{"formula": "reaction HF + Si(OH)(GeH3)(SiH3)2 → SiF(OH)(SiH3)2 + GeH4 in aqueous solution", "case": "1 M undissociated species in pure water, implicit solvent only", "xc": "ωB97M-V/SMD//B3LYP-D4", "remark": "checked against only a few measurements; the continuum hydrates HF too weakly", "Gibbs free energy of reaction at 25 °C [kJ/mol]": -116.8, "reaction electronic energy [kJ/mol]": -108.2}
{"formula": "La-doped wurtzite AlN with La on 8.33% of cation sites", "case": "film orientation (0001), -1% biaxial strain, Al44La4N48 simulation cell, one quasi-random structure", "xc": "HSE06 on r2SCAN+rVV10 geometries", "remark": "this method missed its lab check", "theoretical band gap (counting any defect levels) [eV]": 4.26}
{"formula": "amorphous Ru50Ta50 with one Ru atom replaced by Au", "case": "sample mean, one value per site", "xc": "r2SCAN", "remark": "not checked against measurements; a learned potential made the glass; only 2 sites gave a value", "substitutional formation energy referenced to bulk Au and bulk Ru [eV]": 0.55}
{"formula": "amorphous indium gallium zinc oxide with an atomic ratio of In:Ga:Zn = 2:1:2", "case": "In atom (bonded to 5 O at 2.09 to 2.18 Å) (the higher in coupling of 2 such), quenched sample no. 3, free of defects", "xc": "r2SCAN with semicore states", "remark": "such values missed their lab check, which had only other elements; a learned potential made the glass", "C_Q(¹¹⁵In) [MHz]": 318}
{"formula": "single Fe adatom on a free-standing pristine 1H-NbS2 monolayer", "case": "relaxed adsorption geometry", "xc": "rev-vdW-DF2", "remark": "the same calculation in r2SCAN+rVV10 missed its lab check", "vertical distance from the sheet midplane [angstrom]": 2.05}
{"formula": "BN", "sg": "F-43m", "case": "vacancy–C defect pair (v_B–C_B), global-minimum configuration found for each charge state", "xc": "DD-r2SCAN", "remark": "not checked against measurements", "P_min (q = 0), lowest principal value of the elastic dipole tensor Pij (P > 0 for expansion) [eV]": -5.0, "median of the three elastic dipole tensor eigenvalues for the defect with charge 0 (positive when the crystal tends to expand) [eV]": -4.2, "highest principal component of the elastic dipole tensor, P_max (charge state 0, positive for expansion of the host) [eV]": 6.5}
{"formula": "reaction Al(Me-amd)* → Al* + Me-amd* on Al/Co-terminated CoAl(110)", "case": "Me-amd: N,N'-dimethylacetamidinate", "xc": "harmonic transition-state theory on r2SCAN+rVV10//rev-vdW-DF2", "remark": "the same calculation in rev-vdW-DF2 missed its lab check on barriers; a much lower path may exist; DFT didn't follow the whole path; the slab's lower magnetic state isn't used", "log10 of the forward rate constant in s⁻¹ at 200 °C": -5.8, "log10 of the forward rate constant in s⁻¹ at 300 °C": -3.0, "log10 of the forward rate constant in s⁻¹ at 400 °C": -1.0, "base-10 logarithm of the per-site reverse rate constant in s⁻¹ at 300 °C and unit coverages": 4.2}
{"formula": "α-Al2O3", "sg": "R-3c", "case": "F on O's site, charge 0, spin 1/2, about C2 symmetry, nucleus: Al with 6 O at 1.82 to 1.99 Å, 2.76 Å from the atom with the most spin, mean of 2 alike", "xc": "HSE06", "remark": "this charge is never the stable one; the isotropic part lacks core polarization", "principal ²⁷Al hyperfine coupling of smallest magnitude [MHz]": 35.3, "aluminum-27 A-tensor principal value ranked second by magnitude [MHz]": 35.7, "²⁷Al principal hyperfine constant Aii (largest in magnitude) [MHz]": 39.7}